Calculated properties

Formula  Case  Theory  Remark  Result
clean GaSb(110)  etch step *SbH + HCl(g) → Cl (on 1 Ga) + *SbH-H (HCl splitting its H-Cl bond; once the site has reacted with 1 HCl), 1.58 nm² cell  r2SCAN+rVV10  -  change in surface-normal dipole per cell at the TS vs. the pre-reaction surface (outward positive) -0.11 e Å; μ_⊥(products adsorbed) − μ_⊥(initial surface) per cell, positive toward the vacuum -0.16 e Å
Si(110) with a single hydrogen atom chemisorbed on each first-layer silicon atom  etch step (*Si)Si(OH)3 + HF(g) → *SiH + SiF(OH)3(g) (HF breaking the last Si-Si back bond; once the site has reacted with 2 H2O), 1.25 nm² cell  r2SCAN+rVV10  -  change in surface-normal dipole per cell at the TS vs. the pre-reaction surface (outward positive) -0.11 e Å; Hirshfeld partial charge on the reacting fluorine in the transition state -0.11 e; Hirshfeld partial charge on the reacting hydrogen in the transition state 0.07 e
α-cristobalite SiO2(101) surface with 4.9 single silanols/nm²  etch step (*O)SiCl3 + Cl2(g) → *OCl + SiCl4(g) (Cl2 breaking the last Si-O back bond; once the site has reacted with 2 HCl), 1.63 nm² cell  r2SCAN+rVV10  -  post-reaction outward dipole of the simulation cell minus that of the pre-reaction surface (any gas-phase product excluded) 0.18 e Å
chlorine-passivated Si0.5Ge0.5(100)-2×1 surface with a single Cl bonded to every dimer atom  etch step (*Ge)2SiCl2 + H(g) → (*Ge)SiHCl2 + *Ge• (H• breaking the Si-Ge back bond, from the Si side; once the site has reacted with 1 Cl2), at a site with one Si that starts bonded to Cl at 2.03, Cl at 2.09, Ge at 2.37 and Ge at 2.43 Å, whose 2.43 Å bond breaks, 1.22 nm² cell  r2SCAN+rVV10  includes the strain of a crowded layer; one random arrangement of the alloy  μ_⊥(products adsorbed) − μ_⊥(initial surface) per cell, positive toward the vacuum 0.00 e Å
Ge(111) with a single bromine atom chemisorbed on each first-layer germanium atom  etch step (*Ge)3GeBr + HF(g) → (*Ge)2GeBrF + *GeH (HF breaking the Ge-Ge back bond), 1.25 nm² cell  r2SCAN+rVV10  other bonds change too; the product probably lies well above its usual form  μ_⊥(products adsorbed) − μ_⊥(initial surface) per cell, positive toward the vacuum 0.02 e Å
hydroxylated monoclinic HfO2 (001) with a bridging OH density of 7.6 nm⁻²  reaction O-H* + SiH2(NEt2)2 → O-SiH2(NEt2)* + HNEt2 (first ligand exchange), 1.06 nm² cell  r2SCAN+rVV10  -  post-step minus pre-step surface dipole moment per cell (outward positive, any released gas excluded) 0.05 e Å
(0001) surface of β-Si3N4 terminated by Cl (6.0 nm⁻²) and NH (6.0 nm⁻²)  etch step (*N)2(*NH)SiCl + H2O(g) → (*N)2SiCl(OH)···*NH2 (H2O adding across the Si-N back bond (to *NH)), 1.50 nm² cell  r2SCAN+rVV10  -  change in surface-normal dipole per cell at the TS vs. the pre-reaction surface (outward positive) 0.01 e Å
GaP(110), otherwise clean  reaction CH3* + H* → CH4(g) (recombinative desorption) at two bonded surface atoms (Ga-CH3 and P-H), 1.25 nm² cell  r2SCAN+rVV10  -  out-of-plane dipole moment change per cell from the starting surface to the transition state (outward positive) 0.01 e Å; post-step minus pre-step surface dipole moment per cell (outward positive, any released gas excluded) -0.10 e Å